Calculations on the band of the antisymmetric Hf-O stretch of O bonded to C and Hf (one mode per cell) at the reacting site after the step O-H* + Hf(OMe)4 → O-Hf(OMe)3* + MeOH on (101)-oriented alpha-cristobalite SiO2 with 4.9 Q3 Si-OH surface sites per nm² (slab model with a cell area of 1.6 nm²) with rev-vdW-DF2 (remark: not checked against measurements; the product may have lower forms; less sure, as it couples to atoms that were held) yield an infrared intensity (per cell, field normal to the surface) of 3.4 km/mol.